DFT results

amorphous indium zinc oxide with an atomic In:Zn ratio of 1:1, O atom (bonded to 2 In and 1 Zn at 1.94 to 2.13 Å), defect-free, melt-quenched sample 7; HSE06 on r2SCAN geometries (remark: such values missed their lab check; a learned potential made the glass; the sign means little, as η is near 1); ¹⁷O NMR quadrupolar coupling parameter C_Q 3.34 MHz
reaction Cu(acac)2(g) + 3 Al(C2H5)3(g) → CuAl(s) + 2 Al(C2H5)2(acac)(g) + 5 C2H4(g) + 5/2 H2(g), acac: acetylacetonate; r2SCAN+rVV10//rev-vdW-DF2 (remark: this method missed its lab check, putting depositions too far uphill); reaction energy (electronic) -0.83 eV; reaction free energy at 200 °C with each gas at 1 bar -4.61 eV; reaction free energy at 300 °C with each gas at 1 bar -5.26 eV; reaction free energy at 400 °C with each gas at 1 bar -5.90 eV